Calculated properties

crystal, space group, case, functional, result, lab value
Ag2Cu3InSn2, Pm, +2% biaxial strain in the (100) plane, r²SCAN, lattice parameter a 5.263 Å; cell parameter along the b axis 4.276 Å; unit-cell edge length c 6.595 Å; ρ_calc 8.581 g/cm³; average nearest-neighbor distance 2.653 Å; shortest Cu nearest-neighbour distance 2.516 Å, -
tetragonal BaTiO3, P4mm, -, GGA-PBE, lattice parameter a 3.996 Å; unit-cell edge length c 4.227 Å; ρ_calc 5.735 g/cm³; average nearest-neighbor distance 2.093 Å, "a = 3.995, c = 4.034 Å (tetragonal, phase stable 278-393 K), density = 6.02 g/cm³ (tetragonal, calculated from crystal structure)"
MgHg3Zn4S8, Pm, +1.5% uniaxial strain along [100], GGA-PBEsol, lattice parameter a 6.942 Å; cell parameter along the b axis 3.907 Å; unit-cell edge length c 12.95 Å; ρ_calc 5.407 g/cm³; average nearest-neighbor distance 2.381 Å; shortest Zn nearest-neighbour distance 2.308 Å, -
MoSiC2, P3m1, -, LDA, lattice parameter a 3.071 Å; unit-cell edge length c 10.91 Å; ρ_calc 5.518 g/cm³; average nearest-neighbor distance 1.900 Å; shortest C nearest-neighbour distance 1.868 Å; longest C–neighbour distance in the first coordination sphere 2.092 Å, -
TaNbN₂, "P3m1, #156", -, LDA, lattice parameter a 3.125 Å; unit-cell edge length c 5.983 Å; ρ_calc 9.906 g/cm³; average nearest-neighbor distance 1.964 Å, -
CaCdCo₄O₈, "F4̄3m, #216", -, GGA-PBE, lattice parameter a 8.468 Å; ρ_calc 5.646 g/cm³; average nearest-neighbor distance 1.976 Å; shortest Co nearest-neighbour distance 1.939 Å; longest Co–neighbour distance in the first coordination sphere 1.962 Å, -
MgH₄ZnO₄, "P2/m, #10", +2.4% biaxial strain in the (100) plane, PBE+D3(BJ), lattice parameter a 4.515 Å; cell parameter along the b axis 3.260 Å; unit-cell edge length c 5.640 Å; ρ_calc 3.155 g/cm³; average nearest-neighbor distance 1.206 Å; out-of-plane strain normal to (100) -1.222 %, -
NbZrO₄, "P4/mmm, #123", -, GGA-PBEsol, lattice parameter a 3.553 Å; unit-cell edge length c 4.971 Å; ρ_calc 6.567 g/cm³; average nearest-neighbor distance 2.157 Å; shortest O nearest-neighbour distance 2.152 Å; longest O–neighbour distance in the first coordination sphere 2.543 Å, -